{"formula": "GeHf₅N₈", "sg": "I4̄", "xc": "PW91", "E_f [eV/atom]": -1.44}
{"formula": "CuTi", "sg": "P4/nmm", "case": "under biaxial strain of -1.5% in the (001) plane", "xc": "DFT-LDA", "lattice strain perpendicular to the (001) planes [%]": 1.884}
{"formula": "In4GaAl2P7", "sg": "R3m", "case": "+3% uniaxial strain along [11-20], other dimensions held", "xc": "GGA-PBE", "effective mass of electrons [m₀]": 0.08}
{"formula": "ordered Sn₀.₄Ge₀.₆S₀.₄Te₀.₆", "sg": "Cm", "case": "uniaxial ε_[010] = -2.4%, ε⊥ = 0", "xc": "r²SCAN", "mean nearest-neighbour distance [Å]": 2.700, "min. Sn–1NN distance [Å]": 2.706, "longest center-to-vertex distance in the Sn coordination polyhedron [Å]": 3.310}
{"formula": "MnNi2Al", "sg": "Fm-3m", "case": "+3% uniaxial strain along [001], other dimensions held", "xc": "GGA-PBEsol", "N(E) within ~0.2 eV of EF [states/eV per atom]": 0.676, "mean Fermi velocity ⟨vF⟩ [10⁵ m/s]": 4.311, "spin polarisation in the vicinity of the Fermi level [%]": -34.08, "highest spin moment of any atom [μB]": 3.256, "energy relative to the unstrained structure [meV/atom]": 5.525, "tension-positive uniaxial stress [GPa]": 5.025}
{"formula": "Pt₃Ru₅", "sg": "Pmm2", "case": "uniaxial ε_[100] = +2%, ε⊥ = 0", "xc": "GGA-PBE", "mean nearest-neighbour distance [Å]": 2.697, "min. Pt–1NN distance [Å]": 2.692, "longest center-to-vertex distance in the Pt coordination polyhedron [Å]": 2.893}
{"formula": "BiNa₃O₄", "sg": "I4̄2m", "xc": "DFT-LDA", "remark": "without LO-TO splitting", "highest phonon wavenumber at q = 0 (without LO–TO splitting) [cm^-1]": 610}
{"formula": "Ge5SiN8", "sg": "R-3m", "case": "-3% biaxial strain in the (0001) plane", "xc": "GGA-PBE", "effective mass of electrons [m₀]": 0.39}
{"formula": "ZrHfO4", "sg": "P-4m2", "case": "at 6 GPa", "xc": "DFT-LDA", "effective mass of electrons [m₀]": 0.80}
{"formula": "CdF2", "case": "sheet", "xc": "rSCAN", "VBM depth below vacuum [eV]": 9.14}
{"formula": "IrO₈Ru₂Ta", "sg": "Imm2", "case": "at 10 gigapascals", "xc": "SevenNet-l3i5 (machine-learned potential)", "average volume per atom [Å3/atom]": 10.8}
{"formula": "Se₂SnZn", "sg": "P6̄m2", "case": "at the lattice parameters of ZnSnS₂", "xc": "rev-vdW-DF2", "N(E) within ~0.2 eV of EF [states/eV per atom]": 0.275}
{"formula": "HgK₂O₂", "sg": "I4/mmm", "xc": "GW (G0W0@PBE)", "calculated band gap [eV]": 4.04}
{"formula": "PdTi₂Zn", "sg": "P4/mmm", "case": "under biaxial strain of -1% in the (001) plane", "xc": "MACE-MPA-0 (machine-learned potential)", "average volume per atom [Å3/atom]": 15.7}
{"formula": "ordered YIn₀.₅Ga₀.₅O₃", "sg": "P6̄m2", "case": "uniaxial strain ε = -1% along [112̄0]", "xc": "MACE-MPA-0 (machine-learned potential)", "energy relative to the unstrained structure [meV/atom]": 0.604, "tension-positive uniaxial stress [GPa]": -1.412}
{"formula": "Cu3Te2Se", "sg": "P-6m2", "xc": "GGA-PBEsol", "E_f [eV/atom]": 0.02}
{"formula": "AlBN₂", "sg": "Pmc2₁", "case": "uniaxial strain ε = +1% along [100]", "xc": "GGA-PBEsol", "total (electronic + ionic) dielectric constant": 10.8}
{"formula": "Cl₂MoP₂Ta", "sg": "P6̄m2", "xc": "DFT-LDA", "average volume per atom [Å3/atom]": 16.8}
{"formula": "ordered Mg₀.₂₅Cd₀.₂₅Zn₀.₅S", "sg": "P3m1", "xc": "PBEsol+D3(BJ)", "calculated Eg (direct) [eV]": 1.539}
{"formula": "bismuth monotelluride", "sg": "Fm3̄m", "xc": "GGA-PBEsol", "unit-cell parameter a [Å]": 6.395, "ρ_calc [g/cc]": 8.548, "mean nearest-neighbour distance [Å]": 3.198, "experiment": "a = 6.47 Å (halite, 298 K); BiTe (tsumoite, P-3m1): density = 8.16 g/cm³ (natural mineral, directly measured)"}
{"formula": "thallium lead triiodide", "sg": "Cmcm", "case": "strained +4.5% in shear between [001] and [100]", "xc": "GGA-PBEsol", "hole conductivity effective mass (directional harmonic mean) [m₀]": 0.823}
{"formula": "Al₃As₂Sb", "sg": "Cm", "xc": "PBEsol+D3(BJ)", "hole conductivity effective mass (directional harmonic mean) [m₀]": 0.199}
{"formula": "HfSeTe", "case": "sheet, +1% biaxial strain in its plane", "xc": "GGA-PBE", "VBM depth below vacuum [eV]": 4.78}
{"formula": "Be₃HgS₂Se₂", "sg": "Pmm2", "case": "under biaxial strain of +2% in the (010) plane", "xc": "PBEsol+D3(BJ)", "effective mass of electrons [m₀]": 0.22}